Computed values

Calculations on Li2ReCl6 (space group R-3, no. 148) with HSE06+D3(BJ) yield an incompressibility of 20 GPa.